When tetragonal Mo3B2(100) on a tetragonal MgSiAs2(101) substrate is calculated with r2SCAN+rVV10 with HSE06 band edges (remark: this method failed a lab check: a barrier's change between two metals on one substrate), the n-SBH is 0.85 eV and the p-SBH is 0.91 eV.
When single-layer arsenene contacted by Ti3C2Cl2 is calculated with r2SCAN+rVV10 with HSE06 band edges (remark: this method failed a lab check: a barrier's change between two contacts, against spectra), the n-SBH is 1.03 eV and the p-SBH is 1.075 eV.
When hexagonal MoC(10-11) on a trigonal MgO2H2(0001) substrate is calculated with r2SCAN+rVV10 with HSE06 band edges (remark: this method failed a lab check: a barrier's change between two metals on one substrate), the n-SBH is 2.02 eV and the p-SBH is 4.52 eV.
We ran r2SCAN with HSE06 band edges on Pt3In/AlN(0001) (remark: this method failed its lab check) and found that its n-SBH is 3.15 eV and its p-SBH is 2.46 eV.
When the a-AlN/Ga2AsP heterojunction is calculated with r2SCAN with hybrid band edges (remark: a learned potential made the glass; this method failed its lab check), the CBO (barrier for electrons) is 0.539 eV and the VBO (barrier for holes) is 1.284 eV.
We ran r2SCAN with HSE06 band edges on MoSi2/Si(111), with interfacial Te (remark: this method failed its lab check) and found that its n-SBH is 0.49 eV and its p-SBH is 0.63 eV.
When Nb3Ge/ZnO(10-10) is calculated with r2SCAN with HSE06 band edges (remark: this method failed its lab check), the n-SBH is -0.38 eV and the p-SBH is 2.88 eV.
We ran r2SCAN+rVV10 with HSE06 band edges on cubic TaC(100) on a rhombohedral RbErS2(10-11) substrate (remark: this method failed a lab check: a barrier's change between two metals on one substrate; 4f levels left out) and found that its n-SBH is 0.34 eV and its p-SBH is 2.83 eV.
We ran r2SCAN+rVV10 with HSE06 band edges on monolayer MoS2 on RhTe2 (remark: this method failed a lab check: a barrier's change between two contacts, against spectra) and found that its n-SBH is 0.781 eV and its p-SBH is 1.297 eV.
We ran r2SCAN+rVV10 with HSE06 band edges on tetragonal Ni3P(110) on a cubic GeTe(100) substrate (remark: this method failed a lab check: a barrier's change between two metals on one substrate) and found that its n-SBH is 0.33 eV and its p-SBH is -0.04 eV.
When NiSi2/GaP(110) is calculated with r2SCAN with HSE06 band edges (remark: this method failed a lab check: a barrier's change between two contacts on one III–V crystal; this method failed a lab check: a barrier's change between two nitrides or other such compounds on Si or Ge), the n-SBH is 1.23 eV and the p-SBH is 1.00 eV.
We ran r2SCAN+rVV10 with HSE06 band edges on perovskite Ti3AlC(100) on a PbFCl-type BaHCl(001) substrate (remark: this method failed a lab check: a barrier's change between two metals on one substrate) and found that its n-SBH is 1.17 eV and its p-SBH is 3.27 eV.
When NbPt2/ZnTe(110) is calculated with r2SCAN with HSE06 band edges (remark: this method failed its lab check), the n-SBH is 1.11 eV and the p-SBH is 0.85 eV.
When AlB2-type YSi2(10-10) on a tetragonal CaHI(001) substrate is calculated with r2SCAN+rVV10 with HSE06 band edges (remark: this method failed a lab check: a barrier's change between two metals on one substrate), the n-SBH is 1.47 eV and the p-SBH is 2.44 eV.
When TaGe2/ZnTe(001) is calculated with r2SCAN with HSE06 band edges (remark: this method failed a lab check: a barrier's change between two contacts on one III–V crystal; this method failed a lab check: a barrier's change between two nitrides or other such compounds on Si or Ge), the n-SBH is 1.07 eV and the p-SBH is 0.89 eV.
We ran r2SCAN+rVV10 with HSE06 band edges on Pm-3m TaIr3(111) on R-3c Al2O3(0001) (remark: this method failed a lab check: a barrier's change between two metals on one substrate) and found that its n-SBH is 4.08 eV and its p-SBH is 4.12 eV.
When hexagonal V2AlC(0001) on a β-Zr2N2S(0001) substrate is calculated with r2SCAN+rVV10 with HSE06 band edges (remark: this method failed a lab check: a barrier's change between two metals on one substrate), the n-SBH is -0.23 eV and the p-SBH is 1.66 eV.
Experiment gives Hf on HfO2 a Schottky barrier for electrons of 2.15 eV (passive or anodic film on its parent metal, in electrolyte, internal photoemission). When the Hf(0001)/polar orthorhombic hafnia-type HfO2(100) interface is calculated with r2SCAN+rVV10 with HSE06 band edges, the n-SBH is 1.52 eV.
We ran r2SCAN with HSE06 band edges on Rh3Se8/SiGe(001) (remark: this method failed its lab check) and found that its n-SBH is 0.41 eV and its p-SBH is 0.62 eV.
When the In(101)/Ca-terminated CaZrO3(010) interface is calculated with r2SCAN+rVV10 with HSE06 band edges, the n-SBH is 1.63 eV.
We ran HSE06 on interstitial O at the Er3Si5(11-21)/Si(001) interface (1.69×10¹⁴ per cm²) (remark: an idealized interface; the same calculation in r2SCAN failed its lab check) and found that its Φ_Bn is 0.46 eV and its φ_B,p is 0.69 eV.
We ran r2SCAN+rVV10 with HSE06 band edges on P-6m2 MoP(10-10) on I41/a BaAu2O4(101) (remark: this method failed a lab check: a barrier's change between two metals on one substrate) and found that its n-SBH is 1.09 eV and its p-SBH is 1.92 eV.
We ran r2SCAN with HSE06 band edges on HfSn/c-BN(001) (remark: this method failed its lab check) and found that its n-SBH is 2.54 eV and its p-SBH is 3.24 eV.
We ran r2SCAN with HSE06 band edges on Pd2Si on CdS(10-10) (remark: this method failed a lab check: a barrier's change between two contacts on one III–V crystal; this method failed a lab check: a barrier's change between two nitrides or other such compounds on Si or Ge) and found that its n-SBH is 0.56 eV and its p-SBH is 1.60 eV.